Q: What does GGA-PBE give for tetragonal SnRuBa₂O₆ (space group P4/mmm)?
A: The net moment is 0.13 μB per atom.

Q: What does PBE+U give for monoclinic Mn₂Cs₄O₅ (space group Cm)?
A: The lattice constant a is 11.74 Å, the lattice constant b is 6.917 Å, the lattice constant c is 8.471 Å and the β of the conventional cell is 100.3 °.